Calculated properties

When the Ni6GaAl5 (010) surface (space group Cmmm) (18.3 Å thick) is calculated with HISS, the density of states within about 0.2 eV of the Fermi energy is 0.286 states/eV per atom.
When the NbRhNi2 (001) surface (space group Pmmn) (13.8 Å thick) is calculated with r2SCAN-L, the density of states within about 0.2 eV of the Fermi energy is 0.685 states/eV per atom.
When the (100) surface of MoPtNi2 (space group I4/mmm) (7.5 Å film) is calculated with DFT-r2SCAN, the density of states within about 0.2 eV of the Fermi energy is 0.790 states/eV per atom.
We ran DFT-HSE06 on Ru5Pt2 (space group Immm) and found that its density of states within about 0.2 eV of the Fermi energy is 0.802 states/eV per atom.
We ran DFT-PBEsol on a (010) film of TiPt2 (about 8 Å thick) and found that its density of states within about 0.2 eV of the Fermi energy is 1.114 states/eV per atom.
When the Pd8CuSi2 (001) surface (space group Immm) (17.1 Å thick) is calculated with TASK, the density of states within about 0.2 eV of the Fermi energy is 0.352 states/eV per atom.
We ran DFT-PBEsol on Y3CoAl3Sn2 (space group P-62m) and found that its density of states within about 0.2 eV of the Fermi energy is 0.335 states/eV per atom, its G_VRH is 60.70 GPa, its Hill-averaged Young's modulus is 147.2 GPa, its elastic stiffness coefficient c11 is 143.1 GPa, its elastic stiffness coefficient c12 is 47.41 GPa and its elastic stiffness coefficient c13 is 57.10 GPa.
When the Rh4Pd (001) surface (space group Immm) (20.2 Å thick) is calculated with r2SCAN+D3(BJ), the density of states within about 0.2 eV of the Fermi energy is 1.633 states/eV per atom.
We ran HISS on the EuGa4 (100) surface (space group I4/mmm) (4.3 Å thick) and found that its density of states within about 0.2 eV of the Fermi energy is 0.359 states/eV per atom, its spin polarisation in the vicinity of the Fermi level is 19.88 % and its max. atomic spin moment m_s is 7.027 μB.
When a (11-20) film of Ba2Pt (~9 Å thick) is calculated with DFT-r2SCAN, the density of states within about 0.2 eV of the Fermi energy is 0.611 states/eV per atom.
We ran r2SCAN+D3(BJ)-ATM on the Pd8SnAs2 (100) surface (space group P-1) (8.9 Å thick) and found that its density of states within about 0.2 eV of the Fermi energy is 0.404 states/eV per atom.
We ran r2SCAN+rVV10 on a sheet of SbVS4 (space group P2/m) (1L nanosheet) (remark: doubtful) and found that its density of states within about 0.2 eV of the Fermi energy is 0.341 states/eV per atom.
We ran SCAN+rVV10 on the (110) surface of RuO2 (space group P42/mnm) (15.8 Å film) and found that its density of states within about 0.2 eV of the Fermi energy is 0.555 states/eV per atom.
When the VCo3 (0001) surface (space group P63/mmc) (12.0 Å thick) is calculated with DFT-PBEsol (remark: doubtful), the density of states within about 0.2 eV of the Fermi energy is 1.000 states/eV per atom, the spin polarisation in the vicinity of the Fermi level is -29.45 % and the max. atomic spin moment m_s is 1.186 μB.
When a (001) film of V4Pd5 (~7 Å thick) is calculated with DFT-PBEsol, the density of states within about 0.2 eV of the Fermi energy is 1.103 states/eV per atom.
When Fe4Ni (space group R-3m) is calculated with DFT-r2SCAN, the density of states within about 0.2 eV of the Fermi energy is 0.842 states/eV per atom, the spin polarisation in the vicinity of the Fermi level is -68.64 % and the max. atomic spin moment m_s is 2.938 μB.
When a (100) film of Co2Pd2Ni5 (approximately 10 Å thick, indexed in the ordered unit cell, with Fe on the outermost Co sites) is calculated with DFT-r2SCAN, the density of states within about 0.2 eV of the Fermi energy is 0.890 states/eV per atom, the spin polarisation in the vicinity of the Fermi level is -67.44 % and the max. atomic spin moment m_s is 3.358 μB.
We ran DFT-r2SCAN on the Ba2CuZn (10-10) surface (space group P63/mmc) (11.5 Å thick) (remark: doubtful) and found that its density of states within about 0.2 eV of the Fermi energy is 0.907 states/eV per atom.
When the (11-20) surface of VHfNbC3 (space group P3m1) (9.4 Å film) is calculated with DFT-r2SCAN, the density of states within about 0.2 eV of the Fermi energy is 0.420 states/eV per atom.
We ran DFT-PBEsol on the La2Sc2Bi2P (100) surface (space group I4/mmm) (9.7 Å thick) and found that its density of states within about 0.2 eV of the Fermi energy is 1.153 states/eV per atom.
We ran DFT-r2SCAN on the (11-20) surface of Hf2ZrVN4 (space group R3m) (6.3 Å film) and found that its density of states within about 0.2 eV of the Fermi energy is 0.398 states/eV per atom.
We ran DFT-r2SCAN on the Pt2Cu (001) surface (space group I4/mmm) (16.7 Å thick) and found that its density of states within about 0.2 eV of the Fermi energy is 1.269 states/eV per atom.
We ran HSE03 on α-ZrSi (space group Pnma) and found that its density of states within about 0.2 eV of the Fermi energy is 0.213 states/eV per atom.
When the (110) surface of Nb2IrPd (space group P4/mmm) (7.9 Å film) is calculated with DFT-HSE06, the density of states within about 0.2 eV of the Fermi energy is 0.589 states/eV per atom.
When the InAu2SbBi2 (11-20) surface (space group R3m) (7.1 Å thick) is calculated with DFT-PBEsol (remark: doubtful), the density of states within about 0.2 eV of the Fermi energy is 0.439 states/eV per atom.
We ran DFT-HSE06 on the TaTi4C5 (001) surface (space group I4/m) (6.5 Å thick) and found that its density of states within about 0.2 eV of the Fermi energy is 0.140 states/eV per atom.
We ran DFT (LDA) on Ni2GeSi (space group Pmc21) and found that its density of states within about 0.2 eV of the Fermi energy is 0.298 states/eV per atom.
When the Sc2MoMn (110) surface (space group P4mm) (8.5 Å thick) is calculated with DFT-HSE06, the density of states within about 0.2 eV of the Fermi energy is 0.459 states/eV per atom.
We ran AM05 on Nb2W2Mo (space group Fmm2) and found that its density of states within about 0.2 eV of the Fermi energy is 0.546 states/eV per atom.
When a sheet of TaW2SnS8 (space group Cm) (2L) is calculated with optB86b-vdW, the density of states within about 0.2 eV of the Fermi energy is 0.335 states/eV per atom.
When the (110) surface of HfRhCuZn (space group F-43m) (8.7 Å film) is calculated with DFT-HSE06, the density of states within about 0.2 eV of the Fermi energy is 0.384 states/eV per atom.
When the body-centered tetragonal Sn (101) surface (space group I4/mmm) (10.3 Å thick) is calculated with DFT (LDA) (remark: doubtful), the density of states within about 0.2 eV of the Fermi energy is 0.549 states/eV per atom.